Task: estimate the PBEsol on HSE06 geometries result for Au on Ga's site in zinc-blende GaAs (space group F-43m) (charge 0, spin 1, about C3v symmetry, nucleus: As with 3 Ga at 2.42 to 2.43 Å and 1 Au at 2.47 Å, 2.47 Å from the atom with the most spin) (remark: the ground state is unsure; sensitive to the k-mesh; rough, as it's sensitive to the k-mesh; the isotropic part lacks core polarization; in a test radical the isotropic part was over 25% off the all-electron value).
Answer: A_iso(⁷⁵As) -10.4 MHz and ⁷⁵As anisotropic hyperfine constant b (A∥ = a + 2b) -4.27 MHz